compound  system  method  remark  result
H-terminated Si(111) (apart from the reaction site)  band of the symmetric P-H stretch of PH2 bonded to Si (one mode per cell) at the reacting site after the step PH3(g) → PH2* + H* (at two neighbouring top atoms (bare Si and bare Si)), cell area 1.2 nm²  PBEsol  not checked against measurements; the product may have lower forms; rough, from few k-points  in-plane infrared intensity Ix + Iy per cell 13 km/mol
α-cristobalite SiO2(101) with 4.9 NH2 per nm²  band of the scissor of NH2 bonded to Si (one mode per cell) at the reacting site before the step N-H* + SiMe3(NMe2) → N-SiMe3* + HNMe2, 1.6 nm² cell  rev-vdW-DF2  not checked against measurements; one of several forms of this termination  out-of-plane IR intensity per cell 29 km/mol
β-Si3N4(0001) with 6.0 NH2 and 6.0 NH per nm²  band of the symmetric N-H stretch of hydrogen-bonded NH2 bonded to Si (one mode per cell) at the reacting site after the step N-H* + Hf(MeCp)2Me(OMe) → N-Hf(MeCp)2(OMe)* + CH4, 1.5 nm² cell  PBEsol  not checked against measurements; the product may have lower forms  out-of-plane IR intensity per cell 0.3 km/mol
AlN(10-10) slab with a single H adsorbed on every top-layer N and a single NH2 on every top-layer Al  band of the antisymmetric N-H stretch of weakly hydrogen-bonded NH2 bonded to Al (3 modes per cell) at the reacting site before the step N-H* + Hf(NEtMe)4 → N-Hf(NEtMe)3* + HNEtMe, cell area 0.9 nm²  PBEsol  not checked against measurements  out-of-plane IR intensity per cell 2.4 km/mol
Ru(0001), with a full layer of H in fcc hollows  band of the in-plane vibration of H bonded to three Ru (the higher in wavenumber of 2 such; 6 modes per cell), 1.0 nm² cell  r2SCAN+rVV10  not checked against measurements  out-of-plane IR intensity per cell 0.0 km/mol
InGaZnO4 (amorphous, surface OH: 6.9 nm⁻²)  band of the bend of OH bonded to In and Zn (the higher in wavenumber of 2 such; one mode per cell), cell area 1.2 nm²  PBEsol  not checked against measurements; one small patch, and a learned potential made the glass; rough, from few k-points  in-plane infrared intensity Ix + Iy per cell 85 km/mol
HfO2(-111) (monoclinic, clean surface)  band of the umbrella of CH3 bonded to N (mixed with the antisymmetric deformation of CH3 bonded to N; 2 modes per cell) at the reacting site after the step SiMe3(NMe2) → SiMe3* + NMe2*, cell area 1.3 nm²  PBEsol  not checked against measurements; the product may have lower forms  out-of-plane IR intensity per cell 1.8 km/mol
Ge(001)-(2×1) surface terminated with hydrogen except at the reaction site  band of the antisymmetric Si-H stretch of SiH3 bonded to Ge (4 modes per cell) at the reacting site after the step Si2H6(g) → SiH3* + SiH3* (at the two atoms of one dimer (bare Ge and bare Ge)), cell area 2.6 nm²  PBEsol  not checked against measurements; the product may have lower forms; rough, from few k-points  in-plane infrared intensity Ix + Iy per cell 330 km/mol
hydroxyl-covered (0001) face of alpha-Al2O3 with 15.3 bridged OH groups/nm²  band of the O-H stretch of OH bonded to two Al (the lower in wavenumber of 2 such; one mode per cell) at the reacting site after the step O-H* + O-HfCl3* → (O)2HfCl2* + HCl (earlier: HfCl4 binds at O-H and loses Cl as HCl), cell area 1.4 nm²  PBEsol  not checked against measurements; the product may have lower forms  out-of-plane IR intensity per cell 15 km/mol